Calculated properties

1. tetragonal NiPtTi$_{2}$ (P4/mmm): r2SCAN meta-GGA first-neighbor distance r(Ti–Ni) 2.71 angstrom, first-neighbor distance r(Ti–Pt) 2.71 angstrom